Calculated properties

compound  symmetry  functional  result
C14H26CoO6  P-1  r²SCAN+rVV10  mean phonon frequency (Co) 211 cm-1; mean phonon frequency (H) 1643 cm-1; mean phonon frequency (C) 806 cm-1; mean phonon frequency (O) 494 cm-1
FeF4 (iron(IV) fluoride)  P21/c  r²SCAN+U+rVV10  mean phonon frequency (Fe) 328 cm-1; mean phonon frequency (F) 313 cm-1
Zr3Al2  P42/mnm  r2SCAN meta-GGA  mean phonon frequency (Zr) 138 cm-1; mean phonon frequency (Al) 276 cm-1
AsCuGa2Se2  I-4m2  r2SCAN meta-GGA  mean phonon frequency 163 cm-1; Debye temperature of the mean phonon frequency 313 K; widest phonon gap 8 cm-1; zero point energy 30.4 meV/atom; isochoric specific heat at 298 K 0.323 J/(g K)
AlFeMgO4  P4122  r²SCAN+U  mean phonon frequency (Mg) 356 cm-1; mean phonon frequency (Fe) 260 cm-1; mean phonon frequency (Al) 413 cm-1; mean phonon frequency (O) 480 cm-1
Ba2RuOF6  Cc  r2SCAN meta-GGA  mean phonon frequency (Ba) 98 cm-1; mean phonon frequency (Ru) 269 cm-1; mean phonon frequency (O) 484 cm-1; mean phonon frequency (F) 261 cm-1
tetragonal thallium indium telluride  I4/mcm  r²SCAN+rVV10  mean phonon frequency (Tl) 36 cm-1; mean phonon frequency (In) 113 cm-1; mean phonon frequency (Te) 92 cm-1
CsGdHgSe3  Cmcm  r²SCAN+rVV10  mean phonon frequency (Cs) 56 cm-1; mean phonon frequency (Gd) 95 cm-1; mean phonon frequency (Hg) 68 cm-1; mean phonon frequency (Se) 132 cm-1